clean (10-10) surface of GaN, etch step *GaCl + Cl2(g) → *GaCl-Cl + Cl (on 1 N) (Cl2 splitting its Cl-Cl bond; once the site has reacted with 1 Cl2), 0.99 nm² surface cell / ωB97M-V//r2SCAN+rVV10 (remark: not checked against measurements) / adsorption energy before reaction (negative if bound) -0.35 eV
hydrogen-terminated silicon (110) with one Si-H bond per top-layer atom, etch step (*Si)(*SiH)SiCl2 + HCl(g) → (*SiH)SiCl3 + *SiH (HCl breaking the Si-Si back bond; once the site has reacted with 1 HCl), 1.25 nm² surface cell / r2SCAN+rVV10 (remark: not checked against measurements) / adsorption energy before reaction (negative if bound) -0.25 eV / reaction energy (from the separated reactants to the product) -2.01 eV
m-HfO2(-111) surface with mixed hydroxylation, 2.3 bridging and 2.3 terminal OH per nm², reaction (O)2HfCl2* + H2O → (O)2HfCl(OH)* + HCl (co-reactant's ligand exchange; following O-H* + HfCl4 → O-HfCl3* + HCl and then O-H* + O-HfCl3* → (O)2HfCl2* + HCl; the grafted Hf is bonded to two O of the surface), 1.31 nm² surface cell / ωB97M-V//r2SCAN+rVV10 (remark: not checked against measurements; the reference surface relaxed to a lower form) / adsorption energy before reaction (negative if bound) -1.55 eV / reaction energy (from the separated reactants to the separated products) 0.42 eV / reaction energy (from the separated reactants to the separated products, at the best site found) 0.38 eV / reaction energy (from the separated reactants to the adsorbed products, before desorption) 0.32 eV / desorption energy of the gaseous product 0.10 eV
Mo(110)-(2×1)-O surface (0.5 ML, threefold hollow sites), reaction Ti(NMe2)4 → Ti(NMe2)3* + NMe2* (dissociative adsorption), 1.12 nm² surface cell / r2SCAN+rVV10 (remark: not checked against measurements) / adsorption energy before reaction (negative if bound) -2.24 eV / reaction energy (from the separated reactants to the product) -2.62 eV / reaction energy (from the separated reactants to the product, at the best site found) -3.47 eV